DFT results

## PbSn3Te4 in Cmmm, (201) surface, ending in PbSn3Te4 over PbSn3Te4, from the bulk band edges
r2SCAN+rVV10 results
CBM depth below vacuum: 3.8 eV

## Gd2NCl3 in Pbcn, (110) surface, ending in half a plane of Cl over Cl, pattern: 1 of 2 that end so, from the bulk band edges
DFT-HSE06 results
CBM depth below vacuum: 2.2 eV

## orthorhombic barium vanadium sulfide (010) in Cmc21, S-terminated, with Ba beneath, from the bulk band edges
DFT-r2SCAN results
CBM depth below vacuum: 3.3 eV

## CASN (CaAlSiN3) in P21, (10-1) slab, N-terminated, with Si beneath, from the bulk band edges
DFT-r2SCAN results
CBM depth below vacuum: 0.4 eV

## cesium hydrosulfide (CsSH) in I4/m, (101) slab, H-terminated, with CsS2H beneath, from the bulk band edges
r2SCAN+rVV10 results
CBM depth below vacuum: 0.9 eV

## cesium hafnium iodide (Cs2HfI6) in Fm-3m, (111) slab, CsI3-terminated, with Hf beneath, from the bulk band edges
r2SCAN+rVV10 results
CBM depth below vacuum: 3.3 eV

## CrF7Rb3 (110) in P4/mbm, terminated by half a plane of Rb2F2, with Rb beneath, from the bulk band edges
DFT-HSE06 results
CBM depth below vacuum: 4.5 eV

## CaNi2O5 (021) in Pmmn, terminated by 2 O, with O beneath, from the bulk band edges
DFT-HSE06 results
CBM depth below vacuum: 4.8 eV

## AsKZn (0001) in P63/mmc, terminated by half a plane of K, with ZnAs beneath, from the bulk band edges
r2SCAN+rVV10 results
remark: The ionisation energy lies outside the usual range, so it may be wrong
CBM depth below vacuum: 0.2 eV

## Al4BaS7 (100) in Pmn21, terminated by half a plane of BaS, with AlS2 beneath, from the bulk band edges
DFT-HSE06 results
CBM depth below vacuum: 2.0 eV

## spinel CdO4Rh2 (100), terminated by half a plane of Cd, with 2 O beneath, from the bulk band edges
DFT-r2SCAN results
CBM depth below vacuum: 3.4 eV

## CoCuF4 (110) in Cmmm, F-terminated, with Cu beneath, from the bulk band edges
r2SCAN+U results
CBM depth below vacuum: 6.5 eV